| formula | system | theory | remark | result |
|---|---|---|---|---|
| aqueous [MoOF5]²⁻ | octahedral, doublet | ωB97M-V/SMD//B3LYP-D4 with no outer waters | - | HOMO energy -8.251 eV; LUMO energy (may be a diffuse state) 0.686 eV; continuum solvation energy -841.5 kJ/mol; dipole moment (about the center of mass) 2.10 D |
| β-N$_4$Si$_3$ | aluminum-silicon pair (AlSi–SiN), charge +2, C1 symmetry, local vibrational mode: the 3rd highest of 3, mostly of atoms other than the defect's Al, in a phonon gap | HSE06 at r²SCAN's lattice | its lab check passed, but had no case like this; may lie within the host's longitudinal optical band | harmonic wavenumber 780 cm-1 |
| amorphous phase of In-Ga-Zn-O with 10:1:1 cation stoichiometry | In atom (bonded to 5 O at 2.08 to 2.29 Å), defect-free, quenched sample 2 | r²SCAN with semicore states | such values missed their lab check, which had only other elements; a learned potential made the glass | quadrupole coupling C_Q of ¹¹⁵In 154 MHz |
| clean Ru(0001) | Cl atom (in Cl3Si; bonded to Si, and to Ru of the surface; one of 2 alike) of reacted SiCl4 (split into Cl3Si (on Ru) and Cl (on Ru)), coverage 0.99 per nm² | PBEsol ΔSCF on r²SCAN+rVV10 geometries | its lab check passed, but had no case like this; other products may be lower | core-level Cl 2p3/2 binding energy (from the Fermi level, calibrated to one measured line) 199.15 eV |
| substitutional Ta at the Al site 4.2 Å below the Al/Ni-terminated NiAl(110) surface | - | rev-vdW-DF2 | - | height of Ta above the clean surface's top atoms -4.11 Å; displacement of Ta from the lattice site 0.06 Å; distance from Ta to the nearest Ni 2.51 Å; distance from Ta to the nearest Al 2.91 Å; Bader charge of Ta 0.98 e; largest displacement of a host atom 0.09 Å |
| first reaction intermediate formed when H$_2$SO$_4$ breaks the Si-O bond of Si(OSiH$_3$)$_2$F-OSiH$_3$ (a model cluster for SiO$_2$) in water | 3 further explicit waters, etchant at 1 mol/L, its parts already together, associative path; at this point: adduct | ωB97M-V/SMD//B3LYP-D4 | - | Si-O Wiberg bond order (bond to the leaving group) 0.69; intrinsic atomic orbital charge on the central Si 1.90 e; intrinsic atomic orbital charge on the leaving O -1.00 e |
| amorphous SiO$_2$ film surface with an areal OH density of 4.1/nm² | dichlorobis(cyclopentadienyl)hafnium adsorbed on a full inhibitor layer of acetic acid (bound by AcOH + OH* → C2H3O2* + H2O; 3.4 per nm²), less one molecule per cell,, 1.45 nm² cell | transition-state theory on ωB97M-V//r²SCAN+rVV10 | not checked against measurements; one patch of a glass that a learned potential made; the slab has a lower form; with estimated vibrations | Arrhenius activation energy of molecular desorption (250 °C) 0.95 eV; log10 of the rate constant of molecular desorption in s⁻¹ (150 °C) 6.3; log10 of the rate constant of molecular desorption in s⁻¹ (250 °C) 8.5; log10 of the rate constant of molecular desorption in s⁻¹ (350 °C) 9.9 |
| the second intermediate in the aqueous cleavage of the Si-O bond of Si(OSiH3)2F-OSiH3 (a cluster model of SiO2) by H3PO4 with H3O⁺ | 3 further explicit waters, etchant at 1 mol/L, its parts already together, associative path; at this point: adduct | ωB97M-V/SMD//B3LYP-D4 | - | Si-O Wiberg bond order (bond to the leaving group) 0.39; intrinsic atomic orbital charge on the central Si 1.93 e; intrinsic atomic orbital charge on the leaving O -0.83 e |
| H-capped Si(111) (every first-layer Si bearing a single H) | ordered monolayer of the alkyne C12H5F17 (Si-H* + R-C≡CH → Si-CH=CHR*, R = 1H,1H,2H,2H-perfluorodecyl), 3.13 molecules per nm², 2 per cell | rev-vdW-DF2 | this kind of calculation missed its lab check; such tilts were far too large | mean tilt of the tails from the surface normal 41 degrees |
| sapphire (Al$_2$O$_3$) | carbon-carbon pair (CAl–CAl), in its lowest form at each charge | HSEsol | not checked against measurements | relaxation volume (charge +2, Fermi level at the valence band top) 2.2 Å³; relaxation volume (charge +2, Fermi level at the conduction band bottom) 18.1 Å³; slope of the formation energy with tensile biaxial strain in the (001) plane (charge +2, Fermi level at the valence band top) 331 meV/%; slope of the formation energy with tensile strain under uniaxial stress along [100] (charge +2, Fermi level at the valence band top, minimum over orientations) 70 meV/%; slope of the formation energy with tensile strain under uniaxial stress along [100] (charge +2, Fermi level at the valence band top, maximum over orientations) 153 meV/% |
| gas-phase dissociative ionization e⁻ + TiCp2Me2 → TiCp2Me⁺ + CH3 + 2 e⁻ | - | ωB97M-V//ωB97X-D3(BJ) | not checked against measurements | thermochemical threshold energy at 0 K 8.02 eV |
| system of two uncharged Pt atoms in free space | lowest electronic state found, head-on collision, by centre-of-mass energy | scalar-relativistic PBE0 | not checked against measurements | distance of closest approach (at 300 eV) 1.018 Å; distance of closest approach (at 1000 eV) 0.782 Å; distance of closest approach (at 3000 eV) 0.591 Å |